r2SCAN+rVV10 run on BaSb2O4 (C2/m) finished: layer electron affinity = 1.92 eV, layer thickness between outermost nuclei = 6.27 Å, layer strain when freed = 0.0 %, layer spacing in the crystal = 9.76 Å, shortest contact between layers = 3.75 Å
r2SCAN+U+rVV10 run on NiMg2I6 (P-31m) finished: layer electron affinity = 4.37 eV, layer net moment = 2 μB per formula unit, layer thickness between outermost nuclei = 3.26 Å, layer strain when freed = 0.0 %, layer spacing in the crystal = 6.83 Å, shortest contact between layers = 4.24 Å
r2SCAN+rVV10 run on C5H6O6U (P2_1/c) finished: layer electron affinity = 4.72 eV, layer thickness between outermost nuclei = 4.01 Å, layer spacing in the crystal = 4.45 Å, shortest contact between layers = 2.28 Å
r2SCAN+rVV10 run on TaSeBr (C2/m) finished: layer electron affinity = 5.16 eV, layer thickness between outermost nuclei = 3.82 Å, layer spacing in the crystal = 6.63 Å, shortest contact between layers = 3.72 Å
r2SCAN+rVV10 run on C2H8Li2N10O3 (P-1) finished: layer electron affinity = 0.65 eV, layer thickness between outermost nuclei = 6.89 Å, layer spacing in the crystal = 5.94 Å, shortest contact between layers = 1.80 Å
r2SCAN+rVV10 run on Ba2SeI2 (R-3m) finished: layer electron affinity = 3.78 eV, layer thickness between outermost nuclei = 7.59 Å, layer strain when freed = 0.0 %, layer spacing in the crystal = 10.89 Å, shortest contact between layers = 4.32 Å
r2SCAN+rVV10 run on SnLi2Cl6 (P-31m) finished: layer electron affinity = 4.60 eV, layer thickness between outermost nuclei = 2.78 Å, layer strain when freed = 0.2 %, layer spacing in the crystal = 5.90 Å, shortest contact between layers = 3.72 Å
r2SCAN+rVV10 run on SnAu2S3 (Cmc2_1) finished: layer electron affinity = 4.24 eV, layer thickness between outermost nuclei = 4.18 Å, layer spacing in the crystal = 5.75 Å, shortest contact between layers = 3.48 Å
r2SCAN+rVV10 run on Sn3Bi2Te2S4 (R-3m) finished: layer electron affinity = 4.50 eV, layer thickness between outermost nuclei = 16.97 Å, layer strain when freed = 0.0 %, layer spacing in the crystal = 20.14 Å, shortest contact between layers = 3.99 Å
r2SCAN+U+rVV10 run on VSrI4 (C2/m) finished: layer electron affinity = 3.25 eV, layer net moment = 3 μB per formula unit, layer thickness between outermost nuclei = 3.58 Å, layer spacing in the crystal = 6.81 Å, shortest contact between layers = 4.23 Å
r2SCAN+rVV10 run on CuTeBr (P2_1/c) finished: layer electron affinity = 5.38 eV, layer thickness between outermost nuclei = 4.14 Å, layer spacing in the crystal = 6.54 Å, shortest contact between layers = 3.49 Å
r2SCAN+rVV10 run on TaOI2 (C2/m) finished: layer electron affinity = 4.05 eV, layer thickness between outermost nuclei = 4.63 Å, layer spacing in the crystal = 7.45 Å, shortest contact between layers = 4.01 Å
r2SCAN+rVV10 run on BiO(NO3) (Aem2) finished: layer electron affinity = 5.12 eV, layer thickness between outermost nuclei = 8.99 Å, layer spacing in the crystal = 9.43 Å, shortest contact between layers = 2.78 Å
r2SCAN+rVV10 run on tin(II) selenide (Pnma) finished: layer electron affinity = 3.27 eV, layer thickness between outermost nuclei = 2.93 Å, layer spacing in the crystal = 5.76 Å, shortest contact between layers = 3.48 Å